Task: estimate the BEEF-vdW result for a $\mathrm{N_{i}}^{0}$ center in monoclinic Fe$_6$Co$_4$PdNi (space group P2/m) (24-atom cell, chemical potentials of the pure elements) (remark: doubtful: it includes the strain energy of another functional's geometry).
Answer: defect formation enthalpy ΔH$_f$ 0.99 eV

Q: What does PET-OMat-S (machine-learned potential) give for a $\mathrm{S_{Ag}}^{0}$ center in monoclinic KMgAgS$_2$ (space group P2/c) (40-atom cell, chemical potentials of the pure elements)?
A: The defect formation enthalpy ΔH$_f$ is 1.09 eV.

Task: estimate the MACE-MPA-0 (machine-learned potential) result for a $\mathrm{Vac_{In}}^{0}$ center in orthorhombic Ti$_3$InO (space group Cmcm) (30-atom cell, chemical potentials of the pure elements).
Answer: defect formation enthalpy ΔH$_f$ 2.04 eV

Q: What does optB88-vdW give for a neutral Zn vacancy (next to 1 Ag, 1 Hf and 12 Zn) in HfAgZn14 (space group Amm2) (32-atom cell, from the pure elements) (remark: doubtful: it includes the strain energy of another functional's geometry)?
A: The defect formation enthalpy ΔH$_f$ is 0.92 eV.

Task: estimate the HSE06 hybrid DFT result for a $\mathrm{Vac_{Ti}}^{0}$ center (site 1 of 2) in monoclinic Ti$_6$C$_5$O (space group C2/m) (36-atom cell, chemical potentials of the pure elements) (remark: doubtful: it includes the strain energy of another functional's geometry).
Answer: defect formation enthalpy ΔH$_f$ 7.27 eV

Q: What does r2SCAN+rVV10 give for a $\mathrm{Vac_{Ca}}^{0}$ center (20-fold site) in monoclinic Ca$_3$Cu$_7$Ga$_2$ (space group C2/m) (36-atom cell, chemical potentials of the pure elements)?
A: The defect formation enthalpy ΔH$_f$ is 1.65 eV.

Task: estimate the r2SCAN+D3(BJ) result for a $\mathrm{Va_{Mo}}^{0}$ center in tetragonal V$_3$Mo$_2$Rh (space group P4/mmm) (24-atom cell, chemical potentials of the pure elements).
Answer: defect formation enthalpy ΔH$_f$ 3.43 eV

Task: estimate the DFT-LDA result for a $\mathrm{Zr_{i}}^{0}$ center in tetragonal Zr$_2$InGa$_2$ (space group P4/mbm) (30-atom cell, chemical potentials of the pure elements) (remark: doubtful: it includes the strain energy of another functional's geometry).
Answer: defect formation enthalpy ΔH$_f$ -0.62 eV

Task: estimate the r2SCAN+D4 result for a $\mathrm{Cu_{i}}^{0}$ center in rhombohedral Na$_3$HgF$_6$ (space group R3) (30-atom cell, chemical potentials of the pure elements).
Answer: defect formation enthalpy ΔH$_f$ -5.53 eV

Task: estimate the PET-MAD-S 1.6 (machine-learned potential) result for a neutral tungsten monovacancy (V_W) in Ta2WCN2 (space group P1) (vs. pure elements, 36 atoms/cell).
Answer: defect formation enthalpy ΔH$_f$ 2.61 eV

Q: What does r2SCAN+D3(BJ)-ATM give for a neutral P vacancy in Ti6BP2 (space group P-62m) (27-atom cell, from the pure elements)?
A: The defect formation enthalpy ΔH$_f$ is 5.39 eV.

Q: What does r2SCAN meta-GGA give for a $\mathrm{Vac_{Al}}^{0}$ center (next to 1 As and 3 P) in monoclinic In$_4$Al$_3$P$_2$As$_5$ (space group Cm) (56-atom cell, chemical potentials of the pure elements)?
A: The defect formation enthalpy ΔH$_f$ is 4.04 eV.

Q: What does r2SCAN+D3(BJ)-ATM give for a neutral S vacancy (site 2 of 6) in Cd7HgS6Te2 (space group P3m1) (48-atom cell, from the pure elements)?
A: The defect formation enthalpy ΔH$_f$ is 3.06 eV.

Q: What does DFT (PBEsol) give for a $\mathrm{Vac_{Mo}}^{0}$ center (next to 6 Al and 6 Pt) in monoclinic NbMo$_2$Pt$_4$Al$_4$ (space group Cm) (33-atom cell, chemical potentials of the pure elements)?
A: The defect formation enthalpy ΔH$_f$ is 0.64 eV.

Q: What does r2SCAN meta-GGA give for a $\mathrm{N_{P}}^{0}$ center (next to 4 Al) in tetragonal Ga$_3$Al$_2$N$_2$P$_3$ (space group I$\bar{4}$m2) (50-atom cell, chemical potentials of the pure elements)?
A: The defect formation enthalpy ΔH$_f$ is -1.29 eV.

Task: estimate the DFT-LDA result for a $\mathrm{Cl_{i}}^{0}$ center in monoclinic Cd$_3$AsCl$_2$Br (space group Pm) (28-atom cell, chemical potentials of the pure elements) (remark: doubtful: it includes the strain energy of another functional's geometry).
Answer: defect formation enthalpy ΔH$_f$ -1.22 eV

Q: What does PET-OMat-S (machine-learned potential) give for a $\mathrm{Ti_{Al}}^{0}$ center (next to 3 Al, 12 Co and 1 Ti) in trigonal TiNbCo$_8$Al$_2$ (space group P3m1) (36-atom cell, chemical potentials of the pure elements)?
A: The defect formation enthalpy ΔH$_f$ is -0.45 eV.

Q: What does DFT (PBEsol) give for a $\mathrm{Vac_{Hf}}^{0}$ center (site 2 of 2) in tetragonal MgHf$_3$Pd$_{12}$ (space group P4/mmm) (32-atom cell, chemical potentials of the pure elements)?
A: The defect formation enthalpy ΔH$_f$ is 5.63 eV.

Q: What does DFT-LDA give for a $\mathrm{Si_{Sn}}^{0}$ center (site 4 of 6) in triclinic ordered Sn$_{0.6}$Ge$_{0.1}$Si$_{0.3}$ (space group P1) (30-atom cell, chemical potentials of the pure elements) (remark: doubtful: it includes the strain energy of another functional's geometry)?
A: The defect formation enthalpy ΔH$_f$ is 0.12 eV.

Task: estimate the r2SCAN meta-GGA result for a $\mathrm{As_{Sb}}^{0}$ center (site 3 of 5) in triclinic In$_7$As$_2$Sb$_5$ (space group P1) (42-atom cell, chemical potentials of the pure elements).
Answer: defect formation enthalpy ΔH$_f$ -0.23 eV

Task: estimate the DFT-LDA result for a neutral Cd vacancy (site 2 of 2) in CdBiSb (space group P1) (36-atom cell, from the pure elements) (remark: doubtful: it includes the strain energy of another functional's geometry).
Answer: defect formation enthalpy ΔH$_f$ 0.44 eV

Q: What does PET-OMAD-S (machine-learned potential) give for a $\mathrm{Cu_{i}}^{0}$ center in monoclinic ordered PbS$_{0.4}$Se$_{0.6}$ (space group C2/m) (30-atom cell, chemical potentials of the pure elements)?
A: The defect formation enthalpy ΔH$_f$ is 0.81 eV.

Task: estimate the HSE06 hybrid DFT result for a $\mathrm{Vac_{Cs}}^{0}$ center in tetragonal ordered Cs$_{0.5}$K$_{0.5}$MgSb (space group P4mm) (24-atom cell, chemical potentials of the pure elements) (remark: doubtful: it includes the strain energy of another functional's geometry).
Answer: defect formation enthalpy ΔH$_f$ 2.13 eV

Task: estimate the r2SCAN meta-GGA result for a $\mathrm{Ni_{Cu}}^{0}$ center (4-fold site) in tetragonal Sr$_2$Cu$_3$NiAs$_4$ (space group P$\bar{4}$m2) (30-atom cell, chemical potentials of the pure elements).
Answer: defect formation enthalpy ΔH$_f$ -0.14 eV